DFT results

formula & space group & method & result & experiment \\
\hline
LiSr2ReH6 & No. 225 & PBE & theoretical density 5.48 g cm⁻³; E_hull (compound itself excluded from the hull) 12 meV atom⁻¹; atomisation energy per atom 3.05 eV/atom & - \\
Zn4TlAs3 & No. 166 & r2SCAN+rVV10 & theoretical density 6.72 g cm⁻³; E_hull (compound itself excluded from the hull) 10 meV atom⁻¹; atomisation energy per atom 2.45 eV/atom; D(E_F) 0.08 per eV per atom & - \\
BeAl2C2 & Pnma & r2SCAN & theoretical density 2.88 g cm⁻³; E_hull (compound itself excluded from the hull) 31 meV atom⁻¹; atomisation energy per atom 5.45 eV/atom & - \\
Hf2Pt2InSb & No. 122 & PBE & theoretical density 12.51 g cm⁻³; E_hull (compound itself excluded from the hull) -99 meV atom⁻¹; atomisation energy per atom 5.70 eV/atom & - \\
NiSbO3F & Cc & r2SCAN+U & theoretical density 6.09 g cm⁻³; E_hull (compound itself excluded from the hull) 61 meV atom⁻¹ & - \\
KNaC2 & P63/mmc & r2SCAN & theoretical density 1.75 g cm⁻³; atomisation energy per atom 4.15 eV/atom & - \\
K2MgC4 & No. 122 & r2SCAN & theoretical density 1.71 g cm⁻³; E_hull (compound itself excluded from the hull) 194 meV atom⁻¹; atomisation energy per atom 4.68 eV/atom & - \\
Cu2Ta3S6 & Cm & PBE & theoretical density 7.37 g cm⁻³; E_hull (compound itself excluded from the hull) 9 meV atom⁻¹; atomisation energy per atom 5.43 eV/atom; D(E_F) 0.28 per eV per atom & - \\
Cr4ReB3 & No. 140 & r2SCAN & theoretical density 9.02 g cm⁻³; atomisation energy per atom 5.20 eV/atom; D(E_F) 0.68 per eV per atom & - \\
V2SiS & No. 187 & PBE & theoretical density 5.01 g cm⁻³; E_hull (compound itself excluded from the hull) 132 meV atom⁻¹; atomisation energy per atom 5.23 eV/atom; D(E_F) 0.73 per eV per atom & - \\
NiBrCl & No. 160 & PBE & theoretical density 3.80 g cm⁻³; E_hull (compound itself excluded from the hull) 10 meV atom⁻¹; atomisation energy per atom 3.05 eV/atom & - \\
BaGa2SnSe6 & No. 1 & PBEsol & theoretical density 5.31 g cm⁻³ & BaGa2SnSe6 (trigonal, R3): density = 5.253 g/cm³ (153 K, calculated from X-ray cell) \\
HgBe4S5 & No. 82 & r2SCAN+rVV10 & theoretical density 4.10 g cm⁻³; E_hull (compound itself excluded from the hull) 46 meV atom⁻¹; atomisation energy per atom 4.16 eV/atom & - \\
Mg2FeH6 (dimagnesium iron hexahydride) & No. 225 & PBE & theoretical density 2.79 g cm⁻³; E_hull (compound itself excluded from the hull) -118 meV atom⁻¹; atomisation energy per atom 2.69 eV/atom & density = 2.72 g/cm³ \\
MnFe2SnS6 & No. 164 & r2SCAN & theoretical density 3.70 g cm⁻³; atomisation energy per atom 3.98 eV/atom & - \\
TiSI & No. 59 & r2SCAN+rVV10 & theoretical density 4.58 g cm⁻³; E_hull (compound itself excluded from the hull) 26 meV atom⁻¹; atomisation energy per atom 4.47 eV/atom; D(E_F) 0.38 per eV per atom & - \\
Ca2CrOsO6 & No. 146 & r2SCAN & theoretical density 5.65 g cm⁻³; E_hull (compound itself excluded from the hull) 93 meV atom⁻¹; atomisation energy per atom 5.63 eV/atom & - \\
Ti2NiB2 & No. 71 & r2SCAN & theoretical density 5.63 g cm⁻³; E_hull (compound itself excluded from the hull) 113 meV atom⁻¹; atomisation energy per atom 6.00 eV/atom; D(E_F) 0.75 per eV per atom & - \\
MgTi2H7 & No. 71 & r2SCAN & theoretical density 3.06 g cm⁻³; atomisation energy per atom 3.06 eV/atom; D(E_F) 0.155 per eV per atom & - \\
cubic perovskite lithium strontium hydride & - & r2SCAN & theoretical density 2.96 g cm⁻³; E_hull (compound itself excluded from the hull) -23 meV atom⁻¹; atomisation energy per atom 2.68 eV/atom & density = 2.877 g/cm³ (perovskite, X-ray powder diffraction) \\
CsSmGeS4 & P21 & PBE & theoretical density 3.89 g cm⁻³; E_hull (compound itself excluded from the hull) -27 meV atom⁻¹ & CsSmGeS4 (orthorhombic, P212121): density = 4.12 g/cm³ (calculated from X-ray cell) \\
Mg4FeO5 & No. 2 & r2SCAN+U & theoretical density 4.08 g cm⁻³; E_hull (compound itself excluded from the hull) 10 meV atom⁻¹ & - \\
LiMnMo2O8 & No. 12 & r2SCAN+U & theoretical density 4.06 g cm⁻³; E_hull (compound itself excluded from the hull) 29 meV atom⁻¹ & - \\
Li17Mn7SeO25 & No. 5 & r2SCAN+U & theoretical density 3.91 g cm⁻³; E_hull (compound itself excluded from the hull) 56 meV atom⁻¹ & - \\